Q: What does PET-OMat-S (machine-learned potential) give for Ca2CuNiGe2 (P-4m2)?
A: The volume per atom is 19.9 Å³/atom.

Q: What does DFT-HSE06 give for Al2LiNbO6 (R3, No. 146)?
A: The computed bandgap energy is 5.15 eV.